Calculated properties

| compound | space group | case | experimental value | theory | lowest q = 0 optical phonon frequency ν_opt (minus sign if imaginary) [cm-1] | mean electronic dielectric constant ε∞ | polarization-averaged long-wavelength refractive index |
|---|---|---|---|---|---|---|---|
| Pb3O4 | Pbam | +1.5% biaxial strain in the (100) plane | unstrained Pb3O4 (minium): refractive index = 2.42 (at 589 nm, single value) | r²SCAN | 30.82 | 5.878 | 2.425 |